Relaxed structures from a DFT study of a Mo vacancy near the interface of amorphous HfO2 on monolayer MoS2

They can include metastable forms and reference structures, such as a clean host or a free molecule. Learned potentials proposed many of the starting structures, and made any amorphous part.

A periodic cell (H8Hf46Mo15O96S32), relaxed in r2SCAN+rVV10:
197
Lattice="12.6898 0 0 0 10.9897 0 0 0 19.6023" pbc="T T T"
S 1.345 1.49 1.527
S 10.884 1.494 1.515
S 9.318 4.185 1.533
S 12.528 4.173 1.528
S 1.461 6.841 1.496
S 10.948 6.938 1.45
S 7.74 6.962 1.495
S 3.047 9.562 1.485
S 9.364 9.743 1.481
S 12.621 9.725 1.452
S 7.681 1.466 1.552
S 3.048 4.062 1.623
S 6.146 4.138 1.577
S 4.597 6.919 1.575
S 6.112 9.784 1.599
Mo 12.515 0.602 3.012
S 3.859 1.017 3.039
Mo 12.517 6.022 3.042
Mo 9.348 6.054 3.033
Mo 1.507 8.7 3.001
Mo 7.772 8.802 3.047
Mo 10.991 8.792 2.981
Mo 9.33 0.553 3.069
Mo 7.745 3.275 3.121
Mo 10.914 3.303 3.089
Mo 3.029 5.967 3.108
Mo 6.203 6.018 3.095
Mo 4.599 8.73 3.136
Mo 6.235 0.582 3.22
Mo 1.38 3.271 3.162
Mo 4.67 3.294 3.234
S 9.41 9.665 4.545
S 12.611 9.7 4.513
S 1.298 1.479 4.642
S 10.905 1.452 4.621
S 9.35 4.249 4.639
S 12.474 4.249 4.647
S 1.421 6.908 4.611
S 7.799 6.985 4.61
S 10.938 6.987 4.555
S 3.002 9.572 4.623
S 7.827 1.457 4.725
S 3.006 4.178 4.729
S 6.231 4.257 4.73
S 4.621 6.893 4.666
S 6.209 9.666 4.689
S 4.672 1.48 4.851
H 9.038 10.082 6.678
H 11.232 7.422 6.963
O 2.482 2.035 7.226
H 8.999 3.392 7.154
O 11.854 10.635 7.243
O 12.027 2.567 7.343
O 9.109 10.777 7.343
H 6.268 5.406 7.419
O 12.109 7.495 7.359
Hf 10.698 1.176 7.544
O 6.684 6.28 7.529
O 1.558 4.746 7.601
O 3.614 6.593 7.61
O 5.296 3.843 7.762
O 4.274 9.773 7.81
O 8.919 2.791 7.915
O 1.87 9.76 7.955
O 5.147 1.066 8.222
Hf 3.062 0.491 8.307
Hf 1.012 2.835 8.334
Hf 3.562 4.7 8.252
O 10.976 4.972 8.335
Hf 12.625 9.271 8.391
O 7.534 8.95 8.468
Hf 6.567 2.567 8.65
Hf 0.065 5.8 8.557
Hf 3.221 8.195 8.616
Hf 5.949 10.186 8.832
O 1.264 7.489 9.047
O 7.467 0.653 9.238
Hf 7.168 7.015 9.249
O 1.005 1.085 9.278
O 10.442 0.691 9.438
O 9.078 6.41 9.418
O 10.671 8.825 9.398
Hf 9.067 10.037 9.399
O 7.437 4.385 9.546
O 2.943 3.179 9.573
Hf 9.574 4.38 9.604
O 5.264 8.06 9.558
O 0.55 4.235 9.89
O 3.673 5.531 10.138
O 3.135 0.164 10.308
O 0.406 9.684 10.347
O 12.158 6.526 10.435
O 5.912 2.514 10.508
O 11.086 3.17 10.574
O 3.024 8.273 10.748
O 8.408 8.518 10.842
O 5.755 10.551 10.765
Hf 10.181 7.332 10.934
O 8.52 2.63 11
O 6.466 6.203 11.086
Hf 1.128 0.5 11.179
Hf 0.845 7.916 11.165
Hf 10.277 1.546 11.317
Hf 4.583 6.949 11.287
O 8.843 10.91 11.307
Hf 7.069 1.041 11.42
Hf 2.906 3.978 11.431
O 10.224 5.319 11.374
Hf 6.811 4.14 11.546
Hf 12.167 4.654 11.627
Hf 4.001 10.166 11.844
O 1.48 5.415 11.95
O 1.754 2.282 12.078
O 11.61 8.245 12.123
O 12.015 0.738 12.195
O 4.85 4.232 12.267
O 5.203 8.582 12.476
O 2.038 10.225 12.477
Hf 8.231 9.277 12.756
O 4.508 0.598 13.043
O 6.825 2.413 13.031
O 8.166 4.658 13.023
O 9.252 7.374 12.982
O 1.483 7.869 13.024
O 3.727 6.531 13.128
O 7.104 10.859 13.177
O 9.777 1.673 13.296
O 12.279 3.559 13.357
O 9.927 9.811 13.518
O 12.168 6.132 13.632
O 2.754 4.005 13.67
Hf 1.763 6.056 13.978
Hf 11.153 0.336 14.138
Hf 1.296 2.575 14.13
Hf 11.035 7.922 14.056
O 5.996 5.935 14.182
Hf 8.507 2.999 14.277
Hf 5.001 7.731 14.326
Hf 5.869 0.868 14.444
Hf 4.615 4.448 14.432
Hf 8.03 6.269 14.383
O 7.161 8.301 14.385
Hf 1.582 9.436 14.375
O 12.23 9.567 14.551
O 1.682 0.523 14.658
O 3.538 9.089 14.833
O 4.762 2.485 15.125
O 9.97 6.152 15.123
Hf 11.542 4.764 15.156
O 12.417 1.742 15.337
O 0.911 4.548 15.311
O 1.351 7.518 15.367
O 7.494 1.774 15.536
O 10.161 3.255 15.451
O 7.784 4.511 15.502
O 3.415 5.811 15.462
O 5.689 10.294 15.68
O 10.152 0.519 15.809
O 9.883 8.701 15.876
O 2.236 2.579 16.099
O 11.963 6.556 16.375
O 5.229 7.784 16.351
O 7.828 6.911 16.464
O 5.262 4.485 16.593
Hf 7.069 8.876 16.584
O 1.619 9.66 16.637
Hf 1.252 0.703 16.708
Hf 3.881 9.498 16.846
Hf 11.196 2.078 17.029
Hf 4.205 2.449 17.09
O 11.802 4.084 17.147
Hf 10.145 7.097 17.096
Hf 0.8 7.721 17.232
O 8.05 10.517 17.176
O 3.319 0.516 17.284
Hf 1.195 3.972 17.281
Hf 7.174 5.055 17.319
O 12.044 0.107 17.4
Hf 3.777 5.973 17.434
Hf 10.231 10.171 17.358
Hf 7.712 1.541 17.505
O 1.592 5.913 17.833
O 3.044 7.894 17.781
O 5.767 1.574 17.935
O 11.576 8.45 17.924
O 0.507 2.202 17.992
O 3.217 3.988 18.045
O 7.804 3.426 18.142
O 9.718 1.268 18.191
O 9.146 5.646 18.218
O 8.918 8.486 18.246
O 5.642 9.376 18.152
O 5.645 6.081 18.508
H 9.521 4.857 18.626
H 5.843 10.213 18.594
H 5.802 6.912 18.975
H 8.775 8.284 19.176

A periodic cell (H8Hf46Mo15O96S32), relaxed in r2SCAN+rVV10:
197
Lattice="12.6898 0 0 0 10.9897 0 0 0 19.6023" pbc="T T T"
S 2.776 9.598 1.44
S 4.459 1.545 1.51
S 7.6 1.542 1.493
S 5.973 4.229 1.515
S 1.182 6.933 1.504
S 4.336 6.906 1.499
S 7.546 7.005 1.472
S 10.729 6.994 1.484
S 5.885 9.79 1.515
S 9.129 9.799 1.488
S 12.37 9.829 1.518
S 10.788 1.534 1.59
S 2.733 4.104 1.595
S 9.194 4.238 1.553
S 12.33 4.179 1.585
Mo 5.973 0.671 3.034
S 1.92 1.067 3.004
Mo 5.977 6.075 3.038
Mo 4.294 8.758 3.019
Mo 7.512 8.847 3.012
Mo 10.729 8.847 3.014
Mo 9.132 0.605 3.077
Mo 4.417 3.327 3.125
Mo 7.577 3.35 3.072
Mo 2.768 6.013 3.073
Mo 9.131 6.108 3.051
Mo 12.289 6.068 3.081
Mo 1.208 8.769 3.051
Mo 12.25 0.611 3.19
Mo 1.132 3.348 3.238
Mo 10.749 3.337 3.165
S 9.106 9.714 4.549
S 7.552 1.522 4.631
S 6.01 4.292 4.628
S 1.201 6.956 4.624
S 4.375 6.951 4.593
S 7.531 7.042 4.588
S 10.692 7.04 4.592
S 2.775 9.624 4.587
S 12.31 9.687 4.608
S 5.888 9.769 4.558
S 10.645 1.476 4.722
S 4.479 1.556 4.65
S 2.821 4.232 4.7
S 9.124 4.302 4.654
S 12.279 4.328 4.749
S 1.113 1.503 4.821
H 9.034 10.107 6.694
H 11.273 7.417 7.002
O 2.501 2.012 7.239
H 9.07 3.387 7.18
O 12.134 2.522 7.295
O 11.937 10.648 7.288
H 6.334 5.4 7.44
O 12.157 7.487 7.386
O 9.201 10.765 7.379
Hf 10.758 1.177 7.581
O 1.619 4.739 7.632
O 6.757 6.269 7.563
O 3.677 6.592 7.643
O 5.359 3.849 7.804
O 4.338 9.773 7.836
O 9.002 2.782 7.939
O 1.934 9.761 7.987
Hf 3.132 0.494 8.334
O 5.199 1.064 8.281
Hf 3.627 4.701 8.288
Hf 1.067 2.83 8.375
O 11.055 4.937 8.363
Hf 0 9.264 8.426
O 7.603 8.948 8.491
Hf 0.131 5.796 8.584
Hf 3.286 8.198 8.642
Hf 6.621 2.56 8.673
Hf 6.012 10.181 8.861
O 1.327 7.488 9.068
O 7.535 0.646 9.263
O 1.057 1.087 9.323
Hf 7.243 7.012 9.274
O 9.154 6.397 9.443
O 10.742 8.818 9.43
Hf 9.136 10.028 9.427
O 10.509 0.684 9.473
O 3.008 3.162 9.594
O 7.514 4.367 9.575
Hf 9.645 4.364 9.638
O 5.334 8.056 9.582
O 0.621 4.235 9.923
O 3.743 5.515 10.173
O 3.198 0.151 10.337
O 0.475 9.675 10.379
O 5.986 2.508 10.539
O 12.232 6.518 10.465
O 11.166 3.155 10.603
O 3.093 8.261 10.771
O 5.826 10.544 10.794
O 8.48 8.506 10.867
O 8.601 2.621 11.034
Hf 10.255 7.32 10.961
O 6.537 6.193 11.106
Hf 1.2 0.489 11.214
Hf 0.918 7.909 11.194
Hf 4.655 6.943 11.309
O 8.915 10.9 11.335
Hf 7.142 1.034 11.445
Hf 10.353 1.535 11.351
O 10.301 5.307 11.403
Hf 2.985 3.959 11.463
Hf 6.886 4.131 11.575
Hf 12.244 4.643 11.662
Hf 4.075 10.162 11.875
O 1.558 5.393 11.985
O 1.833 2.268 12.111
O 11.685 8.235 12.149
O 12.09 0.726 12.23
O 4.927 4.217 12.298
O 5.276 8.574 12.498
O 2.112 10.208 12.508
Hf 8.31 9.269 12.781
O 8.247 4.65 13.048
O 9.333 7.364 13.006
O 4.585 0.597 13.069
O 6.906 2.405 13.06
O 1.557 7.851 13.053
O 3.806 6.519 13.152
O 7.179 10.848 13.199
O 9.857 1.661 13.331
O 12.358 3.544 13.391
O 10.004 9.804 13.548
O 2.838 3.989 13.7
O 12.248 6.117 13.667
Hf 1.844 6.039 14.009
Hf 11.115 7.91 14.08
Hf 11.234 0.325 14.171
Hf 1.379 2.562 14.164
O 6.08 5.922 14.206
Hf 8.593 2.991 14.305
Hf 5.082 7.717 14.345
Hf 8.114 6.258 14.409
O 7.245 8.287 14.403
Hf 1.659 9.42 14.405
Hf 5.952 0.861 14.471
Hf 4.697 4.434 14.463
O 12.309 9.556 14.576
O 1.764 0.508 14.688
O 3.616 9.071 14.851
O 4.846 2.475 15.158
Hf 11.628 4.747 15.196
O 10.059 6.141 15.15
O 0.997 4.529 15.345
O 12.505 1.731 15.377
O 1.423 7.5 15.398
O 10.243 3.242 15.491
O 7.87 4.503 15.529
O 3.497 5.794 15.491
O 7.586 1.758 15.554
O 5.772 10.274 15.686
O 10.24 0.51 15.846
O 9.984 8.685 15.901
O 2.326 2.562 16.131
O 12.052 6.516 16.432
O 5.313 7.77 16.365
O 7.915 6.904 16.49
O 5.351 4.476 16.623
Hf 7.152 8.867 16.592
Hf 1.345 0.686 16.741
O 1.704 9.643 16.662
Hf 3.965 9.48 16.861
Hf 11.289 2.057 17.068
Hf 4.297 2.425 17.126
Hf 10.236 7.082 17.125
O 11.898 4.053 17.187
O 8.144 10.496 17.191
O 3.41 0.495 17.309
Hf 1.291 3.95 17.317
Hf 7.259 5.046 17.346
Hf 0.892 7.698 17.269
O 12.137 0.092 17.432
Hf 10.325 10.152 17.387
Hf 7.813 1.524 17.523
Hf 3.868 5.955 17.465
O 3.13 7.878 17.799
O 5.871 1.532 17.923
O 1.688 5.89 17.873
O 0.617 2.179 18.049
O 11.676 8.436 17.951
O 3.316 3.968 18.078
O 9.813 1.242 18.233
O 7.887 3.411 18.159
O 9.233 5.629 18.239
O 5.732 9.368 18.151
O 9.029 8.474 18.279
O 5.736 6.099 18.523
H 9.607 4.837 18.642
H 5.929 10.212 18.584
H 5.898 6.945 18.96
H 8.895 8.269 19.21

A periodic cell (H8Hf46Mo15O96S32, charge +1, net moment 1 μB), relaxed in r2SCAN+rVV10:
197
Lattice="12.6898 0 0 0 10.9897 0 0 0 19.6023" pbc="T T T"
S 7.945 1.537 1.527
S 7.902 7.006 1.518
S 11.113 6.973 1.502
S 3.132 9.612 1.508
S 0.024 9.765 1.509
S 9.505 9.778 1.51
S 4.821 1.544 1.629
S 11.127 1.509 1.554
S 0.029 4.215 1.583
S 9.552 4.23 1.554
S 6.332 4.251 1.581
S 1.587 6.921 1.574
S 4.719 6.985 1.604
S 6.275 9.788 1.568
S 3.177 4.207 1.67
S 1.933 1.321 2.252
Mo 11.111 8.819 3.04
Mo 9.506 0.606 3.084
Mo 6.362 0.657 3.097
Mo 11.133 3.319 3.143
Mo 7.952 3.354 3.103
Mo 6.353 6.107 3.114
Mo 9.51 6.097 3.065
Mo 12.666 6.064 3.124
Mo 1.59 8.785 3.064
Mo 4.704 8.809 3.14
Mo 7.903 8.848 3.064
Mo 12.57 0.526 3.163
Mo 4.83 3.348 3.242
Mo 1.558 3.462 3.246
Mo 3.179 6.062 3.184
S 1.826 1.347 4.361
S 7.944 7.041 4.641
S 11.057 7.016 4.615
S 3.167 9.701 4.64
S 9.514 9.72 4.577
S 12.676 9.689 4.646
S 6.322 9.783 4.65
S 7.946 1.529 4.668
S 11.041 1.484 4.704
S 6.435 4.324 4.702
S 9.525 4.284 4.657
S 1.559 7.003 4.693
S 4.788 6.999 4.707
S 4.865 1.608 4.752
S 3.188 4.268 4.804
S 12.635 4.286 4.756
H 9.017 10.079 6.702
O 2.275 1.851 7.055
H 11.094 7.361 7.149
H 9.002 3.377 7.169
O 11.968 2.566 7.333
O 11.798 10.612 7.254
H 6.254 5.394 7.414
O 12.021 7.45 7.401
O 9.058 10.788 7.352
O 6.645 6.28 7.517
O 3.558 6.614 7.528
Hf 10.651 1.164 7.596
O 1.517 4.709 7.563
O 5.255 3.846 7.717
O 4.218 9.746 7.809
O 8.905 2.769 7.921
O 1.815 9.71 7.944
O 5.061 1.054 8.229
Hf 3.532 4.73 8.191
Hf 2.996 0.447 8.275
Hf 0.98 2.793 8.287
O 10.949 4.942 8.363
Hf 12.569 9.237 8.406
O 7.474 8.954 8.464
Hf 6.489 2.552 8.639
Hf 0.036 5.762 8.573
Hf 3.18 8.161 8.63
Hf 5.886 10.186 8.833
O 1.224 7.451 9.046
O 7.406 0.655 9.23
Hf 7.112 7.025 9.245
O 0.953 1.069 9.273
O 2.918 3.133 9.446
O 9.019 6.384 9.418
O 10.606 8.805 9.393
Hf 9.008 10.025 9.412
O 10.41 0.658 9.471
O 7.38 4.349 9.532
Hf 9.516 4.358 9.616
O 5.196 8.027 9.56
O 0.581 4.199 9.921
O 3.573 5.539 10.063
O 3.069 0.104 10.282
O 0.355 9.644 10.347
O 12.101 6.495 10.43
O 5.844 2.506 10.5
O 11.052 3.152 10.569
O 2.972 8.221 10.777
O 8.353 8.506 10.837
O 5.707 10.539 10.764
Hf 10.123 7.311 10.934
O 8.475 2.623 11.01
O 6.423 6.193 11.065
Hf 1.07 0.463 11.174
Hf 0.801 7.868 11.174
Hf 10.228 1.539 11.336
Hf 2.768 3.959 11.332
Hf 4.521 6.867 11.315
O 8.784 10.905 11.308
Hf 7.009 1.041 11.418
O 10.169 5.296 11.382
Hf 6.738 4.138 11.529
Hf 12.111 4.636 11.632
Hf 3.947 10.119 11.822
O 1.425 5.451 11.93
O 1.693 2.266 12.037
O 11.555 8.218 12.116
O 11.965 0.718 12.205
O 4.745 4.327 12.176
O 5.169 8.543 12.446
O 1.99 10.209 12.477
Hf 8.179 9.275 12.754
O 4.453 0.552 13.032
O 6.738 2.427 13.018
O 8.095 4.657 13.014
O 9.197 7.365 12.976
O 1.41 7.859 13.038
O 3.669 6.544 13.183
O 7.059 10.865 13.176
O 9.726 1.662 13.308
O 12.231 3.539 13.348
O 9.877 9.802 13.518
O 2.688 3.994 13.607
O 12.113 6.111 13.635
Hf 1.702 6.039 13.982
Hf 10.983 7.911 14.049
Hf 11.106 0.323 14.149
Hf 1.251 2.562 14.116
O 5.938 5.934 14.179
Hf 8.451 2.998 14.265
Hf 4.974 7.755 14.32
Hf 5.801 0.858 14.433
Hf 4.539 4.454 14.395
Hf 7.979 6.26 14.379
O 7.123 8.298 14.386
Hf 1.532 9.425 14.376
O 12.178 9.553 14.556
O 1.633 0.513 14.651
O 3.488 9.079 14.829
O 4.705 2.494 15.094
O 9.922 6.15 15.122
Hf 11.487 4.749 15.165
O 12.375 1.736 15.346
O 0.855 4.521 15.301
O 1.309 7.499 15.377
O 7.445 1.762 15.509
O 10.104 3.246 15.457
O 7.743 4.508 15.502
O 3.321 5.723 15.485
O 5.643 10.267 15.66
O 10.108 0.514 15.825
O 9.842 8.697 15.885
O 2.2 2.572 16.085
O 11.915 6.529 16.392
O 5.175 7.765 16.352
O 7.779 6.909 16.472
O 5.22 4.473 16.596
Hf 7.023 8.875 16.58
O 1.577 9.649 16.638
Hf 1.219 0.695 16.704
Hf 3.829 9.481 16.842
Hf 11.159 2.062 17.037
Hf 4.171 2.449 17.071
Hf 10.098 7.091 17.096
O 11.766 4.059 17.157
Hf 0.757 7.701 17.236
O 8.01 10.506 17.183
O 3.283 0.507 17.276
Hf 1.159 3.957 17.274
Hf 7.125 5.047 17.316
O 12.01 0.1 17.411
Hf 3.732 5.949 17.434
Hf 10.195 10.159 17.37
Hf 7.688 1.537 17.473
O 2.997 7.877 17.79
O 5.744 1.554 17.886
O 1.545 5.892 17.856
O 11.542 8.439 17.933
O 0.499 2.188 18.02
O 7.767 3.419 18.14
O 3.178 3.964 18.061
O 5.592 9.381 18.148
O 9.687 1.255 18.211
O 9.103 5.644 18.233
O 8.891 8.485 18.269
O 5.599 6.087 18.52
H 5.794 10.24 18.549
H 9.483 4.833 18.59
H 5.752 6.966 18.89
H 8.751 8.245 19.191

A periodic cell (H8Hf46Mo15O96S32, charge +1, net moment 1 μB), relaxed in r2SCAN+rVV10:
197
Lattice="12.6898 0 0 0 10.9897 0 0 0 19.6023" pbc="T T T"
S 7.825 1.415 1.524
S 10.991 1.454 1.508
S 9.426 4.153 1.536
S 12.612 4.165 1.529
S 1.538 6.842 1.534
S 7.845 6.915 1.521
S 11.045 6.906 1.479
S 3.131 9.524 1.534
S 0.002 9.692 1.476
S 9.463 9.687 1.514
S 1.448 1.465 1.606
S 3.099 4.137 1.607
S 6.254 4.152 1.556
S 4.685 6.895 1.614
S 6.249 9.658 1.596
S 4.325 1.194 2.267
Mo 12.566 0.552 3.047
Mo 1.584 8.687 3.036
Mo 11.083 8.752 3.018
Mo 9.44 0.52 3.078
Mo 7.839 3.235 3.102
Mo 11.02 3.262 3.094
Mo 6.306 5.985 3.124
Mo 9.447 6.01 3.055
Mo 12.607 5.998 3.079
Mo 7.878 8.736 3.089
Mo 6.405 0.458 3.172
Mo 1.456 3.3 3.162
Mo 4.718 3.374 3.192
Mo 3.101 5.97 3.152
Mo 4.705 8.682 3.182
S 4.475 1.286 4.342
S 1.483 1.414 4.568
S 10.999 1.428 4.644
S 9.44 4.193 4.636
S 11.022 6.944 4.59
S 9.511 9.637 4.579
S 12.683 9.673 4.561
S 7.906 1.435 4.709
S 6.329 4.185 4.723
S 12.558 4.211 4.68
S 1.496 6.913 4.662
S 4.725 6.859 4.711
S 7.905 6.922 4.654
S 3.11 9.545 4.668
S 6.324 9.624 4.724
S 3.088 4.172 4.752
H 9.059 10.082 6.702
H 11.127 7.417 7.091
O 2.397 1.993 7.158
H 9.002 3.401 7.167
O 11.814 10.638 7.237
O 12 2.571 7.318
O 9.078 10.798 7.347
H 6.248 5.42 7.426
O 12.045 7.498 7.377
O 6.662 6.296 7.524
Hf 10.668 1.185 7.582
O 1.532 4.752 7.587
O 3.579 6.62 7.586
O 5.267 3.867 7.752
O 4.239 9.789 7.811
O 8.908 2.791 7.919
O 1.836 9.77 7.948
O 5.106 1.082 8.213
Hf 3.539 4.731 8.246
Hf 3.026 0.499 8.305
Hf 0.979 2.844 8.323
O 10.951 4.977 8.339
Hf 12.588 9.278 8.397
O 7.502 8.966 8.471
Hf 0.039 5.806 8.566
Hf 3.189 8.208 8.618
Hf 6.527 2.58 8.652
Hf 5.916 10.203 8.834
O 1.231 7.502 9.039
O 7.434 0.669 9.238
O 0.969 1.099 9.276
Hf 7.138 7.032 9.251
O 9.047 6.418 9.421
O 10.635 8.832 9.398
Hf 9.032 10.046 9.414
O 10.427 0.688 9.463
O 2.916 3.173 9.529
O 7.408 4.387 9.543
Hf 9.544 4.389 9.612
O 5.228 8.068 9.556
O 0.53 4.238 9.889
O 3.633 5.538 10.128
O 3.096 0.167 10.305
O 0.369 9.693 10.345
O 12.132 6.532 10.44
O 5.875 2.527 10.509
O 11.059 3.175 10.576
O 2.99 8.275 10.75
O 8.377 8.528 10.846
O 5.72 10.565 10.765
Hf 10.15 7.339 10.94
O 8.489 2.642 11.011
O 6.433 6.212 11.08
Hf 1.09 0.507 11.18
Hf 0.814 7.926 11.168
Hf 10.244 1.56 11.337
Hf 4.548 6.952 11.292
O 8.808 10.923 11.314
Hf 7.033 1.054 11.425
Hf 2.868 3.972 11.415
O 10.195 5.325 11.378
Hf 6.778 4.152 11.548
Hf 12.14 4.659 11.633
Hf 3.967 10.174 11.845
O 1.455 5.415 11.948
O 1.722 2.29 12.07
O 11.578 8.254 12.125
O 11.984 0.747 12.208
O 4.81 4.252 12.255
O 5.171 8.588 12.472
O 2.001 10.232 12.476
Hf 8.203 9.289 12.762
O 4.473 0.607 13.044
O 6.787 2.426 13.037
O 8.132 4.668 13.029
O 9.221 7.384 12.985
O 1.448 7.873 13.026
O 3.697 6.543 13.137
O 7.071 10.869 13.179
O 9.745 1.681 13.312
O 12.248 3.561 13.361
O 9.898 9.822 13.526
O 12.137 6.134 13.63
O 2.726 4.007 13.662
Hf 1.734 6.059 13.977
Hf 1.268 2.581 14.133
Hf 11.007 7.928 14.058
Hf 11.125 0.343 14.15
O 5.965 5.944 14.187
Hf 8.474 3.01 14.286
Hf 4.974 7.744 14.326
Hf 5.835 0.879 14.444
Hf 4.583 4.455 14.427
Hf 7.999 6.278 14.387
O 7.131 8.313 14.389
Hf 1.552 9.443 14.376
O 12.2 9.572 14.563
O 1.651 0.531 14.662
O 3.511 9.101 14.832
O 4.733 2.497 15.132
O 9.94 6.161 15.126
Hf 11.513 4.771 15.159
O 0.882 4.552 15.312
O 12.392 1.752 15.354
O 1.331 7.522 15.369
O 7.459 1.785 15.545
O 10.13 3.264 15.463
O 7.757 4.523 15.513
O 3.38 5.802 15.467
O 5.661 10.308 15.686
O 10.126 0.53 15.824
O 9.849 8.714 15.886
O 2.21 2.587 16.106
O 11.934 6.568 16.371
O 5.198 7.795 16.354
O 7.797 6.925 16.473
O 5.234 4.494 16.607
Hf 7.041 8.893 16.582
O 1.592 9.669 16.64
Hf 1.225 0.712 16.715
Hf 3.85 9.507 16.845
Hf 11.167 2.088 17.039
Hf 4.179 2.459 17.096
Hf 10.114 7.107 17.097
O 11.778 4.092 17.156
Hf 0.771 7.728 17.229
O 8.021 10.529 17.196
O 3.292 0.524 17.298
Hf 1.169 3.981 17.284
Hf 7.142 5.069 17.325
O 12.017 0.12 17.42
Hf 3.749 5.98 17.433
Hf 10.204 10.179 17.367
Hf 7.684 1.555 17.512
O 1.562 5.921 17.843
O 3.018 7.904 17.794
O 11.551 8.455 17.933
O 5.739 1.583 17.964
O 0.492 2.213 18.021
O 3.191 3.994 18.059
O 9.689 1.286 18.209
O 7.77 3.441 18.161
O 9.122 5.658 18.232
O 5.611 9.397 18.158
O 8.893 8.496 18.261
O 5.615 6.117 18.519
H 9.501 4.849 18.596
H 5.816 10.258 18.554
H 5.768 6.994 18.895
H 8.752 8.27 19.186
